Simulation summary

LuNbGe4 (Amm2), on the lattice of LuHfGe4 by HSE06 => calculated band gap 0.0 eV
BaCaPdCd intermetallic (R3m) by r²SCAN => calculated band gap 0.0 eV
silver vanadium germanide AgVGe (P4/nmm) by HSE06 => calculated band gap 0.0 eV
VMo (Fd-3m) by r²SCAN => calculated band gap 0.0 eV
indium gallium aluminum nitride In3GaAlN5 (R3m), +3% biaxial strain in the (10-10) plane, other dimensions held by r²SCAN => calculated band gap 0.2 eV
magnesium zinc selenide MgZnSe2 (R-3m) by HSE06 => calculated band gap 1.2 eV
AlInCu2Ni2Ti2 (P-4m2), on the lattice of Ti2Pt2Cu2InAl by BEEF-vdW => calculated band gap 0.0 eV
magnesium cadmium selenide MgCd3Se4 (P-43m) by HSE06 => calculated band gap 2.0 eV
LiSbSe2 (R-3m) by HSE06 => calculated band gap 1.0 eV
zinc mercury indium fluoride ZnHgIn2F10 (P-1) by HSE06 => calculated band gap 4.2 eV
SnPb3SeTe3 (P4/mmm), +1% biaxial strain in the (001) plane by HISS+SOC => calculated band gap 0.4 eV
strontium magnesium oxide SrMgO2 (P4/nmm), on the lattice of BaMgO2 by GW (G0W0@r2SCAN) => calculated band gap 4.7 eV
zinc germanate (I-42m), on the lattice of Zn2SiO4 by HSE06 => calculated band gap 4.1 eV [measured: unstrained Zn2GeO4 (R-3): band gap = 4.68 eV]
ScGeO (P4/nmm) by r²SCAN => calculated band gap 0.0 eV
Mn3Al2Sn intermetallic (P-3m1) by r2SCAN+SOC => calculated band gap 0.0 eV
Cu2TlKBrCl3 (P1) by r²SCAN => calculated band gap 2.8 eV
Ba2H3I (P-3m1) by GGA-PBEsol => calculated band gap 2.0 eV
VNb2Mn3 intermetallic (P4/mmm) by MS-PBEl => calculated band gap 0.0 eV
Ca4MgCdPd4 (C2/m) by HSE06 => calculated band gap 0.0 eV
copper silver aluminum selenide CuAgAl2Se4 (I-4) by r²SCAN => calculated band gap 1.5 eV
Si5C2Ge3 (R3m), at 8 GPa by HSE12s => calculated band gap 0.0 eV
CaAgCuSi2 (I-4m2) by HSE06 => calculated band gap 0.0 eV
magnesium zirconium oxide Mg2ZrO4 (C2/m) by r2SCANh => calculated band gap 5.3 eV
KNa2AuO2 (Pnnm) by HSE06 => calculated band gap 3.5 eV